Mn3Ge (space group I4/mmm) (+1% biaxial strain parallel to (100)) was studied in EV93 (remark: not the ground state), where its mean density of states in a window of roughly ±0.2 eV centred on E_F equals 0.554 states/eV per atom, its average v_F equals 2.915 10⁵ m/s, its spin polarisation in the vicinity of the Fermi level equals -30.28 % and its largest local spin magnetic moment μ_spin equals 2.039 μB. In experiments on unstrained Mn3Ge (D0_22, I4/mmm), the ordered moment is 3.3 μB (for Mn, 298 K, composition Mn3.4Ge, site I, alternative solution).